{"formula": "reaction CH3* → CH2* + H* on Si-terminated CoSi2(111) precovered with 5.4 CH3 per nm²", "case": "1.12 nm² cell", "xc": "harmonic transition-state theory on optB88-vdW//rev-vdW-DF2", "remark": "the same calculation in rev-vdW-DF2 missed its lab check on clean surfaces' barriers; the surface itself rearranges; counts from the reactant's rearranged layer", "log10 of the backward rate constant in s⁻¹ (300 °C, per site at unit coverages)": 7.6}
{"formula": "reaction Ru(cyclo[CH2CHCHCHCHCH])(PhEt)* → Ru(PhEt)* + cyclo[CH2CHCHCHCHCH]* on Ru(0001)", "case": "PhEt: ethylbenzene", "xc": "harmonic transition-state theory on RPBE//rev-vdW-DF2", "remark": "only an estimate, as no saddle converged", "log10 of the backward rate constant in s⁻¹ (300 °C, per site at unit coverages)": -2.5}
{"formula": "SiHCl₃* → SiHCl₂* + Cl* step on Mo₃Si(110) with Si termination and 8.9 Cl per nm² preadsorbed", "case": "1.35 nm² cell", "xc": "harmonic transition-state theory on RPBE//rev-vdW-DF2", "remark": "the layer rearranges into a higher form than its reference, and a lower one may exist; the saddle has no imaginary mode on a rigid slab; the surface itself rearranges; DFT didn't follow the whole path; the saddle is mainly another motion than the bond's breaking", "log10 of the backward rate constant in s⁻¹ (300 °C, per site at unit coverages)": 4.5}
{"formula": "splitting of surface-bound Si₂H₆ into adsorbed SiH₃SiH₂ and one hydrogen adatom on the silicon-terminated (112) face of tetragonal MoSi₂ precovered with 6.5 bromine atoms per square nanometer", "case": "1.24 nm² cell", "xc": "harmonic transition-state theory on optB88-vdW//rev-vdW-DF2", "remark": "the same calculation in rev-vdW-DF2 missed its lab check on clean surfaces' barriers; the surface itself rearranges; the layer rearranges into a higher form than its reference, and a lower one may exist; the layer has a lower arrangement that the search missed", "log10 of the backward rate constant in s⁻¹ (300 °C, per site at unit coverages)": 3.8}
{"formula": "loss of one H atom from adsorbed HCHO to the Ir(111) surface, leaving HCO* and H*, at a CO precoverage of 7.8 per nm²", "case": "1.03 nm² cell", "xc": "harmonic transition-state theory on RPBE//rev-vdW-DF2", "remark": "the layer rearranges into a higher form than its reference, and a lower one may exist; the saddle is mainly another motion than the bond's breaking", "log10 of the backward rate constant in s⁻¹ (300 °C, per site at unit coverages)": 5.9}